Simulation summary

According to harmonic transition-state theory on RPBE//rev-vdW-DF2, H2O2(ad) → OOH(ad) + H(ad) on Cp/Ir(111) (Cp precoverage 1.9 × 10¹⁴ cm⁻²) (surface cell area 1.61 nm²) (remark: an adsorbed state may be short-lived; the layer has a lower arrangement that the search missed) has a log10(k_rev/s⁻¹) at 300 °C, per site at unit coverages of 7.9.